First-principles data

crystal	space group	case	functional	remark	result
HgZnS2	R3m	-	HSE06+D3	-	net moment 0.0 μB per atom
Sc2AsSe	R-3m	-	r2SCAN	-	density 4.94 g/cm³; energy above competing phases 6 meV/atom; cohesive energy 5.12 eV/atom; states at Fermi level 0.42 per eV per atom
Tb5SbTe5	C2/m, #12	-	r2SCAN+rVV10	4f moments left out	net moment 0.0 μB per atom
TbAuSb2	P4/nmm	-	r2SCAN	-	shear modulus 29 GPa; Young's modulus 77 GPa
lanthanum iridium germanide (LaIrGe2)	Cmcm, #63	(100) surface	r2SCAN	-	work function 3.9 eV
AgCuCdSiSe4	I-4, #82	-	r2SCAN	-	density 5.44 g/cm³; energy above competing phases 12 meV/atom; cohesive energy 3.28 eV/atom
strontium praseodymium vanadium oxide (SrPrVO4)	I4mm, #107	-	HSE06	-	volume 13 Å³ per atom
Cu2BeGeS4	I-4	gap: HSE06, wavelength: 589, thickness: 500	r2SCAN with independent particles and HSE06's gap, where absorption reaches 1 per μm	by direct transitions alone, 0.24 eV above the indirect gap	photon energy at which absorption reaches 1 per μm 2.59 eV